First-principles data

DFT (PBE) predicts that an atomically thin sheet of bismuth(III) sulfide (Bi2S3) has an in-plane ⟨Y2D⟩ of 66.81 N/m.

DFT (PBE) predicts that a sheet of Bi2Te3 has an in-plane ⟨Y2D⟩ of 49.77 N/m.

DFT (PBE) predicts that a sheet of MoTe2 has an in-plane ⟨Y2D⟩ of 78.61 N/m.

Stillinger-Weber (force field) gives an atomically thin sheet of tungsten disulphide (WS2) an in-plane ⟨Y2D⟩ of 123.2 N/m.

PET-MAD-S 1.6+D3(BJ) (machine-learned potential) predicts that an atomically thin sheet of gallium oxychloride (GaOCl) has an in-plane ⟨Y2D⟩ of 116.7 N/m.

DFT-LDA gives an atomically thin sheet of bismuth (Bi) an in-plane ⟨Y2D⟩ of 28.40 N/m.

DFT-LDA gives a sheet of PtS2 an in-plane ⟨Y2D⟩ of 82.86 N/m.

SCAN predicts that an atomically thin sheet of silicon (Si) has an in-plane ⟨Y2D⟩ of 78.01 N/m.

SevenNet-0 (machine-learned potential) predicts that an atomically thin sheet of SnBi2Te4 has an in-plane ⟨Y2D⟩ of 39.69 N/m.

r2SCAN meta-GGA gives a sheet of MgI2 an in-plane ⟨Y2D⟩ of 30.38 N/m.

MACE-MPA-0+D3(BJ) (machine-learned potential) gives an atomically thin sheet of indium monosulfide (InS) an in-plane ⟨Y2D⟩ of 60.40 N/m.

MACE-MPA-0 (machine-learned potential) predicts that a sheet of MnBr2 (remark: not the ground state) has an in-plane ⟨Y2D⟩ of 25.37 N/m.

r2SCAN meta-GGA predicts that an atomically thin sheet of boron antimonide (BSb) has an in-plane ⟨Y2D⟩ of 92.83 N/m.

DFT (PBE) gives a sheet of GaTe an in-plane ⟨Y2D⟩ of 54.14 N/m.

PET-MAD-S 1.6 (machine-learned potential) predicts that a sheet of CdZnF4 has an in-plane ⟨Y2D⟩ of 43.04 N/m.

MACE-MPA-0 (machine-learned potential) gives a sheet of HfNbSeSTe2 an in-plane ⟨Y2D⟩ of 47.97 N/m.